Simulation summary

HgLiSeI (space group R3m) by PET-OMat-S (machine-learned potential) → Hill-averaged shear modulus G_H 8.76 GPa, Hill-averaged Young's modulus 23.48 GPa, elastic stiffness c11 47.63 GPa, elastic stiffness c12 24.01 GPa, elastic stiffness c13 13.05 GPa, elastic stiffness c33 32.95 GPa
MoTa2Si (space group Ama2) by HSE06 → formation enthalpy -0.42 eV per atom
Mo4W3Ta (space group Pmmm), -1.5% biaxial strain in the (100) plane by HSE06 → average volume per atom 15.5 Å^3/atom
KHBr2 (space group R-3m), -1.2% uniaxial strain along [1-100] by r2SCAN → energy relative to the unstrained structure 0.059 meV atom⁻¹, σ (uniaxial, tension positive) -0.050 GPa
Sc3InY2O6 (space group C2/m) by r²SCAN+D3(BJ) → average volume per atom 16.1 Å^3/atom
VIn3O4Cl4 (space group Fmm2) by r²SCAN+D3(BJ) → maximum atom-resolved spin moment 1.632 μB
IrNaS2 (space group R-3m) by WC → hole effective mass m_h* harmonically averaged over directions 0.921 m_e
tin disulfide (space group Pbcn) by AM05 → average volume per atom 22.3 Å^3/atom
PbCaNa2Br6 (space group R3) by PET-OMAD-S (machine-learned potential) → average volume per atom 31.7 Å^3/atom
Ag2Au4La (space group I4/mmm) by r²SCAN+SOC → density of states N(E) averaged over approximately E_F ± 0.2 eV 0.497 states/eV per atom
Ca2MgSe3 (space group P-3m1) by PBEsol → average volume per atom 23.6 Å^3/atom
2H-tungsten ditelluride (space group P63/mmc) by r²SCAN+rVV10 (remark: without LO-TO splitting) → highest Γ-point phonon frequency 247 cm^-1
SnNiPtLa (space group R3m) by PET-OMat-S (machine-learned potential) → lowest Γ-point phonon frequency excluding acoustic modes (imaginary reported as negative) 71.85 cm^-1
BaSiP2O8 (space group C2/m), at 3 GPa by r2SCAN → theoretical band-gap energy 6.39 eV
Sn4NiIr (space group R-3m) by HSE06 → theoretical band-gap energy 0.00 eV
Ag3Mn3O4 (space group R-3m) by PBEsol (remark: not the ground state) → average volume per atom 15.5 Å^3/atom
ordered Si0.5Ge0.25Sn0.25 (space group R-3m) by LDA (remark: without LO-TO splitting) → highest Γ-point phonon frequency 469 cm^-1
TiBaAs2S8 (space group P-3) by r2SCAN → formation enthalpy -0.81 eV per atom
Mo6Ta (space group R-3m), +2% biaxial strain in the (0001) plane by LDA → average volume per atom 15.7 Å^3/atom
TiNbAu (space group P4/nmm) by SevenNet-l3i5 (machine-learned potential) → Hill-averaged shear modulus G_H 20.11 GPa, Hill-averaged Young's modulus 57.45 GPa, elastic stiffness c11 147.9 GPa, elastic stiffness c12 116.0 GPa, elastic stiffness c13 132.6 GPa, elastic stiffness c33 175.1 GPa
LiO8 (space group C2) by r2SCAN (remark: doubtful) → length of lattice vector b 6.017 Å, average distance from each atom to its closest neighbor 1.318 Å
NbTa2B6 (space group P6/mmm) by rev-vdW-DF2 → density of states N(E) averaged over approximately E_F ± 0.2 eV 0.328 states/eV per atom
ordered Mg0.2Cd0.2Hg0.6O (space group P1) by PBEsol → Θ_D (elastic) 192.8 K
SnCaCl4 (space group C2/m), on the lattice of CaSnBr4 by HSEsol → theoretical band-gap energy 3.81 eV
MgNaRbO2 (space group C2/c), -1.5% biaxial strain in the (001) plane by r2SCAN → average volume per atom 15.5 Å^3/atom
TiHf2S4Se2 (space group P3m1) by HSE06+D3(BJ) → average electron effective mass 0.67 m_e
Cu2HfSc3 (space group P4/mmm) by r2SCAN → unit-cell edge length a 3.212 Å, c lattice constant 11.07 Å, ρ_calc 6.406 g/cm³, average distance from each atom to its closest neighbor 2.866 Å
LiRh3Ca2 (space group R-3m) by r²SCAN+D3(BJ) → formation enthalpy -0.38 eV per atom
ZnAuRuV (space group F-43m) by MACE-MPA-0 (machine-learned potential) (remark: without LO-TO splitting) → highest Γ-point phonon frequency 183 cm^-1
Al8P7As (space group P3m1) by r2SCAN (remark: without LO-TO splitting) → highest Γ-point phonon frequency 487 cm^-1
PdYAs (space group F-43m) by TM → average volume per atom 20.9 Å^3/atom
Al3PtRu2 (space group Cmmm) by MS-B86bl → theoretical band-gap energy 0.00 eV